Calculated properties

Within r²SCAN+D3(BJ)-ATM, rhombohedral Au1 K3 S1 Se1 (space group R3c) (remark: doubtful: it includes the strain energy of another functional's geometry) is found to have a mixing energy relative to K$_{3}$AuSe$_{2}$ and K$_{3}$AuS$_{2}$ in the R-3c structure of 1.885 meV atom⁻¹.

Within WC, K6Au2Se3S (space group R3) (remark: doubtful: it includes the strain energy of another functional's geometry) is found to have a mixing energy relative to K$_{3}$AuSe$_{2}$ and K$_{3}$AuS$_{2}$ in the R-3c structure of 1.252 meV atom⁻¹.

rhombohedral ordered K$_{3}$AuSe$_{0.5}$S$_{1.5}$ (space group R3) was studied in HSE06 (remark: doubtful: it includes the strain energy of another functional's geometry), where its mixing energy relative to K$_{3}$AuSe$_{2}$ and K$_{3}$AuS$_{2}$ in the R-3c structure equals 1.448 meV atom⁻¹.